Relaxed structures from a DFT study of these cases:
- an O vacancy with added S near the interface of amorphous SiO2 on amorphous InGaZnO4
- an O vacancy near the interface of amorphous SiO2 on amorphous InGaZnO4

They can include metastable forms and reference structures, such as a clean host or a free molecule. Learned potentials proposed many of the starting structures, and made any amorphous part.

A periodic cell (Ga20In20O149SSi35Zn20), relaxed in HSE06:
245
Lattice="11 0 0 0 11 0 0 0 26.3236" pbc="T T T"
O 4.781 10.313 0.019
Si 9.328 10.086 0.096
O 7.64 9.964 0.19
O 9.774 0.552 0.43
O 6.746 1.902 0.405
O 1.572 7.497 0.507
Zn 8.863 2.16 0.562
O 4.689 3.755 0.559
Zn 0.446 5.816 0.598
Ga 6.295 0.164 0.709
O 2.211 2.519 0.734
O 2.157 10.463 0.809
In 5.404 5.796 0.875
O 9.531 6.055 0.983
O 6.649 7.46 1.089
O 10.016 9.046 1.165
In 8.612 7.614 1.844
Ga 0.946 8.721 1.903
Zn 3.021 3.883 1.983
In 1.916 1.014 2.19
O 9.078 3.21 2.173
O 1.064 4.735 2.205
O 6.059 10.805 2.477
O 4.335 5.415 2.662
Zn 4.624 9.403 2.7
O 2.738 8.473 2.83
Ga 10.709 3.6 2.864
O 0.008 7.483 3.086
O 0.76 10.256 3.121
O 6.021 2.845 3.214
O 0.469 2.005 3.333
O 3.519 10.95 3.346
Zn 7.874 2.456 3.426
O 3.156 2.54 3.453
O 8.183 8.558 3.641
Zn 3.687 7.004 3.736
Ga 5.551 4.516 3.796
Zn 7.416 10.307 3.844
O 7.014 5.612 3.933
Zn 0.815 5.898 3.916
In 5.031 1.222 4.016
Ga 2.255 9.853 4.146
O 5.16 8.238 4.246
O 8.567 0.839 4.252
O 10.357 4.507 4.496
In 10.648 0.614 4.666
Zn 6.863 7.415 4.829
In 9.977 8.162 4.757
O 2.441 6.158 4.951
Ga 2.552 2.211 5.176
In 8.418 4.918 5.345
O 6.176 10.923 5.266
O 1.746 0.563 5.413
O 4.764 4.583 5.467
O 7.282 3.161 5.656
O 2.676 9.032 5.696
O 10.564 9.829 5.724
O 8.622 6.935 5.803
O 4.258 1.904 5.933
Zn 5.063 9.364 5.956
O 0.229 7.001 6.085
O 1.829 3.587 6.192
O 10.091 1.831 6.344
Zn 10.851 3.628 6.334
Ga 3.137 4.949 6.288
In 7.905 1.226 6.377
Ga 1.948 7.524 6.477
Ga 5.622 3.48 6.734
O 6.224 7.973 6.913
O 9.414 4.765 7.272
In 1.994 10.477 7.259
O 3.196 6.435 7.405
Ga 10.013 6.6 7.458
O 8.154 10.472 7.46
Zn 10.02 9.793 7.593
O 4.252 10.16 7.586
Ga 4.474 0.98 7.689
O 6.104 1.826 7.662
O 6.446 4.86 7.794
O 3.912 3.901 7.917
Ga 7.514 8.799 7.94
Zn 5.284 6.638 8.021
O 1.601 8.585 8.119
O 2.714 1.262 8.203
O 9.217 8.079 8.245
Zn 10.34 1.63 8.37
O 8.452 2.219 8.496
O 0.3 10.938 8.469
Ga 2.393 3.009 8.577
Ga 7.911 4.021 8.635
O 0.409 6.1 8.707
O 0.552 3.222 8.787
In 2.252 6.999 9.383
Ga 6.785 1.488 9.452
O 4.349 7.659 9.481
Ga 10.771 4.679 9.649
O 6.858 9.119 9.645
O 4.994 0.722 9.737
Zn 4.888 4.22 9.797
In 4.762 9.634 9.753
O 8.937 4.932 9.884
Zn 0.878 9.705 10.035
O 6.601 3.259 10.074
O 3.167 3.039 10.33
O 3.411 5.617 10.564
O 6.216 5.972 10.578
O 2.836 10.14 10.763
O 7.549 0.707 10.933
O 10.249 10.397 10.889
In 8.308 9.707 10.999
In 3.164 1.131 11.083
O 1.328 8.02 11.052
Ga 7.932 5.841 11.191
O 0.485 4.974 11.332
Ga 4.744 6.785 11.256
O 9.708 2.488 11.481
Zn 2.341 4.315 11.554
O 8.949 7.285 11.683
Ga 10.566 0.914 11.928
O 1.276 1.598 12.012
In 7.687 2.566 11.954
O 4.769 8.53 12.007
In 0.108 6.917 12.346
Zn 10.445 3.876 12.625
O 7.747 4.618 12.572
In 2.7 8.901 12.685
O 5.753 2.654 12.924
O 7.574 9.464 12.928
O 3.623 1.221 13.149
O 4.507 5.802 13.072
O 2.138 6.881 13.344
O 9.929 0.021 13.482
O 2.468 4.203 13.5
Ga 5.756 9.148 13.546
Zn 8.512 7.851 13.58
O 5.918 0.111 13.72
In 6.03 4.523 13.738
O 10.25 5.521 13.698
O 10.398 8.375 13.716
O 1.382 10.12 13.658
Si 5.066 1.48 13.868
Si 3.071 5.682 13.921
Zn 7.915 0.119 14.008
In 1.863 2.097 14.021
O 8.222 2.045 14.081
O 10.821 2.699 14.131
Si 10.885 9.855 14.148
O 6.613 7.626 14.365
O 4.084 9.091 14.475
Si 9.47 2.526 15.018
Si 9.764 5.45 15.238
O 4.856 2.095 15.309
O 8.625 6.616 15.44
O 6.358 5.223 15.547
O 3.365 5.795 15.498
O 9.12 4.011 15.579
Si 6.982 6.681 15.649
O 10.575 10.009 15.739
O 1.863 1.844 15.976
Si 4.067 9.528 16.055
O 9.726 1.492 16.223
O 0.004 5.763 16.193
O 5.511 10.239 16.246
O 8.046 10.531 16.338
O 2.772 10.403 16.385
Si 9.618 10.938 16.64
O 4.246 3.754 16.859
O 6.501 1.543 16.993
Si 3.545 5.149 16.997
O 6.604 7.362 17.044
Si 2.476 0.862 17.066
Si 5.02 2.344 17.067
O 4.128 8.316 17.099
Si 6.641 10.961 17.128
O 2.061 4.99 17.622
O 3.908 1.31 17.667
Si 0.566 5.577 17.684
Si 5.224 7.44 17.905
O 4.462 6.034 17.998
O 9.983 10.742 18.183
O 1.423 0.729 18.29
O 0.6 7.057 18.343
O 10.595 4.603 18.53
O 6.608 10.45 18.657
Si 0.012 0.662 19.051
S 6.02 3.065 19.116
O 10.246 2.072 19.213
O 5.725 8.077 19.311
O 2.672 8.168 19.641
Si 10.417 3.57 19.76
Si 1.26 7.388 19.768
Si 5.93 9.609 19.859
O 3.21 3.862 20.324
O 4.419 10.023 20.288
O 1.541 5.997 20.514
O 0.244 10.998 20.492
Si 4.819 3.879 20.56
O 0.278 8.348 20.619
O 0.726 3.536 20.687
O 9.175 4.047 20.699
O 5.102 5.471 20.863
Si 3.404 8.918 20.883
Si 1.932 4.523 21.024
O 6.784 9.771 21.212
Si 0.672 9.732 21.379
O 2.256 9.7 21.71
O 4.112 7.792 21.823
O 5.053 3.125 22.008
Si 5.022 6.478 22.095
Si 8.886 3.955 22.279
O 6.532 6.957 22.38
O 7.622 3.025 22.595
O 2.1 4.695 22.62
Si 6.805 10.389 22.728
O 6.117 0.851 22.798
O 8.945 8.049 22.827
O 10.9 9.815 22.776
Si 6.152 2.451 22.955
O 10.23 3.447 23.016
O 8.6 5.419 22.988
O 8.388 10.618 23.048
Si 7.901 6.883 23.182
O 4.447 5.667 23.41
Si 9.471 9.482 23.399
O 6.154 9.404 23.814
Si 2.993 5.09 23.882
O 5.798 2.845 24.502
Si 10.613 3.471 24.586
O 2.362 6.365 24.693
O 3.002 3.74 24.805
O 7.612 6.927 24.791
O 0.778 2.389 24.853
O 9.684 9.425 24.99
O 3.019 0.949 25.12
O 2.843 9.105 25.07
O 10.922 4.963 25.182
O 9.178 3.201 25.326
Si 2.293 2.402 25.434
In 8.723 5.287 25.609
In 6.21 8.454 25.584
Si 2.761 7.587 25.681
Si 3.18 10.497 25.878
Si 5.978 3.211 26.058
O 4.313 7.288 26.162
O 6.896 4.559 26.27
